DFT results

formula  space group  system  method  remark  ΔEf [eV]
Ag6Al6Ca  C2/m  neutral Ca_Ag center (site 1 of 3), vs. pure elements, 26 atoms/cell  PET-MAD-S 1.6 (machine-learned potential)  -  -0.76
Al3PdTa2  P6_3/mmc  neutral Al_Pd center, vs. pure elements, 36 atoms/cell  hybrid DFT (HSE06)  doubtful: it includes the strain energy of another functional's geometry  1.40
Al2CuZr  P4/mmm  neutral C_i center, vs. pure elements, 32 atoms/cell  PET-OMAD-S (machine-learned potential)  -  0.54
GeRhSc2Si  C2/m  neutral Va_Ge center, vs. pure elements, 30 atoms/cell  vdW-DF3-opt2  doubtful: it includes the strain energy of another functional's geometry  3.21
Au4In3Sn3Sb2  Cm  neutral Sb vacancy (site 2 of 2), 36-atom cell, from the pure elements  hybrid DFT (HSE06)  doubtful: it includes the strain energy of another functional's geometry  -0.31
CoCuAl2  Fm-3m  neutral Al-on-Co antisite, 32-atom cell, from the pure elements  DFT (PBEsol)  -  1.59
BrLa5Sb3  P6_3/mcm  neutral Va_Sb center, vs. pure elements, 36 atoms/cell  DFT (r2SCAN)  -  4.37
SrCa2Zn2Si2  R-3m  neutral Sr-on-Ca antisite, 28-atom cell, from the pure elements  hybrid DFT (HSE06)  doubtful: it includes the strain energy of another functional's geometry  0.02
Sb3ScSe6  P1  neutral Va_Se center (site 2 of 6), vs. pure elements, 30 atoms/cell  HSE06+D3(BJ)  doubtful: it includes the strain energy of another functional's geometry  2.42
Cs2MgCrH6  P-3m1  neutral Cs interstitial, 30-atom cell, from the pure elements  revTPSS  doubtful: it includes the strain energy of another functional's geometry  2.40
N6Ti4VZr  P1  neutral Va_Ti center (site 3 of 4), vs. pure elements, 36 atoms/cell  hybrid DFT (HSE06)  doubtful: it includes the strain energy of another functional's geometry  3.01
orthorhombic thallous bromide  -  neutral Va_Tl center, 24-atom supercell, Br-rich conditions  rev-vdW-DF2  -  0.10
AgAuHf  I4mm  neutral Va_Au center, vs. pure elements, 27 atoms/cell  SevenNet-0 (machine-learned potential)  -  2.11
MgY3Zn4  R-3m  neutral Y_Zn center (14-fold site), vs. pure elements, 32 atoms/cell  r²SCAN+SOC  doubtful: it includes the strain energy of another functional's geometry  1.91
S2TeZn3  R3m  neutral O_i center, vs. pure elements, 24 atoms/cell  SevenNet-0 (machine-learned potential)  -  -0.11
La4SbAs2Te  P2/m  neutral Te vacancy, 32-atom cell, from the pure elements  PET-OMat-S (machine-learned potential)  -  3.89